1. Al3MgN5Zr [R3m]: DFT (r2SCAN) ε_∞ (r2SCAN) 5.53
2. spinel Al2S4Zn: DFT (r2SCAN) ε_∞ (r2SCAN) 5.80